DFT results

According to DFT-PBEsol, TiCu4Al3 in I4/mmm has an enthalpy of formation of -0.23 eV atom⁻¹.

At the Stillinger-Weber (force field) level, ZnCd3S2Se2 in Cm shows a volume of 24.9 Å3/atom.

At the HSE06+D3(BJ) level, Zr2TiSSe5 in Cm (at 0.5 GPa) shows a computed minimum direct energy gap of 0.699 eV.

According to DFT-r2SCAN, SrCo2In2 in I4/mmm has an enthalpy of formation of 0.11 eV atom⁻¹.

According to r²SCAN+rVV10, SrCa2LaRh in P4/mmm (on the lattice of SrCa2LaNi) has a N(E) within ~0.2 eV of EF of 0.809 states/eV per atom.

At the MACE-MPA-0 (machine-learned potential) level, Be3Zn3Te4Se2 in P1 shows a G_VRH of 29.42 GPa, an aggregate Young's modulus Y (VRH) of 75.60 GPa, a highest zone-center phonon frequency of the computed cell of 480.9 cm⁻¹, an enthalpy of mixing ΔH_mix from the R3m end members BeZnTe2 and BeZnSe2 of 17.86 meV atom⁻¹, a Poisson's ratio (Hill) of 0.285 and a longitudinal sound speed in the polycrystalline material of 4.378 km/s.

At the rMS-RPBEl level, RuB2-type OsB2 shows a N(E) within ~0.2 eV of EF of 0.199 states/eV per atom.

At the DFT-r2SCAN level, Sr2TiAlO6 in Fm-3m (on the lattice of Sr2ZrAlO6) shows an average nearest-neighbor distance of 2.136 angstrom and an average distance from the Ti site to its 6 nearest neighbors of 2.001 angstrom.

According to GW (G0W0 from HSE06), RbMg4PAs2 in P4/mmm has a computed band gap of 2.18 eV.

According to DFT (LDA), TiZrSSe3 in P3m1 (on the lattice of TiPtSSe3) has a N(E) within ~0.2 eV of EF of 0.223 states/eV per atom.

At the PBEsol+U level, MgZn7SSe7 in P3m1 shows a hole effective mass (harmonic mean over directions) of 0.372 m_e.

According to v2-sregTM, TiGe in Pnma (on the lattice of ZrGe) has a N(E) within ~0.2 eV of EF of 0.458 states/eV per atom.

According to DFT-PBEsol, KRb2TlCl6 in R-3 has a computed minimum direct energy gap of 2.616 eV.

At the HSEsol level, Ti2V2NiZn in I-4m2 shows a volume of 13.6 Å3/atom.

According to DFT-r2SCAN, Li5CuO4 in C2/m has a computed minimum direct energy gap of 1.622 eV.

At the SevenNet-0+D3(BJ) (machine-learned potential) level, In2AlAsSb2 in Imm2 shows a volume of 30.5 Å3/atom.

According to PET-OMat-S (machine-learned potential), AlAs in P42/mnm (-3.6% uniaxial strain along [110], other dimensions held) has an energy difference ΔE with respect to the unstrained lattice of 9.458 meV atom⁻¹ and a uniaxial stress (+ tensile, − compressive) of -3.365 GPa.

At the MS-B86bl level, Cs2MgPbTe4 in I-42m shows an enthalpy of formation of -0.73 eV atom⁻¹.

According to rVV10, Nb2ZrTiS4Se4 in C2/m (remark: without LO-TO splitting) has a maximum zone-center phonon frequency (no LO-TO splitting) of 334 cm⁻¹.

According to SevenNet-0 (machine-learned potential), MnNi3Ga2 in P-3m1 (-0.75% biaxial strain in the (0001) plane) has a lowest zone-center optical phonon frequency (negative if imaginary) of 80.26 cm⁻¹.

According to r²SCAN+SOC, Hf2ZrVZn2Ga2 in C222 has an enthalpy of formation of -0.29 eV atom⁻¹.

According to MACE-MPA-0 (machine-learned potential), Mg3Mn2HgSe6 in P3m1 (remark: not the ground state) has a bulk elastic modulus of 44 GPa.

At the PET-OMat-S (machine-learned potential) level, Nb3W2Al in P4/mmm shows a lowest zone-center optical phonon frequency (negative if imaginary) of 88.73 cm⁻¹.

At the EAM (force field) level, Ta4CuNi2 in Cmmm shows a volume of 14.9 Å3/atom.